Ru diffusion along the coincidence interface of Cu(111) with two sheets of graphene, matched at 12:13 surface cells, rotated by 16.1°, graphene strained by -1.5% and -1.5% by r2SCAN+rVV10 (remark: the same calculation in r2SCAN missed its lab check; an idealized interface) => E_m(Ru_Cu–V_Cu) along [-101] 1.09 eV, E_m(Ru_Cu–V_Cu) along [1-21] 1.09 eV, migration activation energy E_m of interstitial(cy) Ru parallel to [-101] 1.07 eV, migration activation energy E_m of interstitial(cy) Ru parallel to [1-21] 1.07 eV